DFT results

C$_{27}$H$_{34}$N$_6$RuSi$_3$ (space group R3, No. 146) was studied in r2SCAN+rVV10, where its elastic modulus c$_{11}$ equals 13.6 GPa, its elastic modulus c$_{12}$ equals 6.2 GPa, its elastic modulus c$_{13}$ equals 8.0 GPa, its elastic modulus c$_{33}$ equals 11.2 GPa, its elastic modulus c$_{44}$ equals 6.7 GPa and its elastic modulus c$_{14}$ equals -2.3 GPa.

GeRh$_2$Sb (space group Pmn2$_1$, No. 31) was studied in r²SCAN, where its elastic modulus c$_{44}$ equals 90.7 GPa, its elastic modulus c$_{55}$ equals 78.9 GPa and its elastic modulus c$_{66}$ equals 94.9 GPa.

Mg$_2$PdZn (space group Cmcm, No. 63) was studied in r²SCAN, where its elastic modulus c$_{44}$ equals 29.4 GPa, its elastic modulus c$_{55}$ equals 27.1 GPa and its elastic modulus c$_{66}$ equals 36.8 GPa.

Within r2SCAN+rVV10, Ba$_4$Bi$_2$O (space group P2$_1$/m, No. 11) is found to have an elastic modulus c$_{11}$ of 42.5 GPa, an elastic modulus c$_{12}$ of 9.7 GPa, an elastic modulus c$_{13}$ of 15.4 GPa, an elastic modulus c$_{22}$ of 40.3 GPa, an elastic modulus c$_{23}$ of 12.3 GPa and an elastic modulus c$_{33}$ of 62.9 GPa.

La2AgF8 (space group C2/m) was studied in r²SCAN, where its elastic modulus c$_{46}$ equals 1.9 GPa.

AgHfPd (space group Cmcm, No. 63) was studied in r²SCAN, where its elastic modulus c$_{11}$ equals 282 GPa, its elastic modulus c$_{12}$ equals 111 GPa, its elastic modulus c$_{13}$ equals 64.6 GPa, its elastic modulus c$_{22}$ equals 252 GPa, its elastic modulus c$_{23}$ equals 106 GPa and its elastic modulus c$_{33}$ equals 289 GPa.

Within r2SCAN+rVV10, C$_8$H$_{10}$N$_4$Se$_2$ (space group C2/c, No. 15) is found to have an elastic modulus c$_{11}$ of 21.1 GPa, an elastic modulus c$_{12}$ of 6.5 GPa, an elastic modulus c$_{13}$ of 5.0 GPa, an elastic modulus c$_{22}$ of 21.1 GPa, an elastic modulus c$_{23}$ of 10.9 GPa and an elastic modulus c$_{33}$ of 37.3 GPa.

Within r²SCAN, Fe$_4$ScW (space group F$\bar{4}$3m, No. 216) is found to have an elastic modulus c$_{11}$ of 267 GPa, an elastic modulus c$_{12}$ of 111 GPa and an elastic modulus c$_{44}$ of 100 GPa.